[PET-OMat-S (machine-learned potential)] ordered Sn₀.₆₂₅Ge₀.₃₇₅P (Cm, #8) (remark: doubtful: it includes the strain energy of another functional's geometry): energy of mixing from GeP and SnP in the R-3m structure = 21.15 meV/atom